Simulation summary

compound, space group, theory, wavenumber of the lowest-lying optical phonon at the Brillouin zone centre (negative if imaginary) [1/cm]
CaSc2Te4, I422, DFT-PBEsol, 35.66
tetragonal CoPt2Zn, "P4mm, tetragonal", MACE-MPA-0 (machine-learned potential), 73.38